First-principles data

Within RPBE//rev-vdW-DF2, the reaction CH3OH* → CH2OH* + H* on Mo(321) precovered with 9.0 CO per nm² (1.11 nm² cell) (remark: the layer rearranges into a higher form than its reference, and a lower one may exist; the layer has a lower arrangement that the search missed; the search may have missed a lower arrangement of the layer) is found to have a reverse barrier height, Eb,rev, from products at infinite separation on the surface of 1.19 eV.

Within RPBE//rev-vdW-DF2, the reaction N2H4* → 2 NH2* on Ir(111) precovered with 1.9 hfac per nm² (1.61 nm² cell, hfac: hexafluoroacetylacetonate) (remark: the layer rearranges into a higher form than its reference, and a lower one may exist; the barrier may be too low, as DFT didn't follow the whole path) is found to have a reverse barrier height, Eb,rev, from products at infinite separation on the surface of 0.78 eV.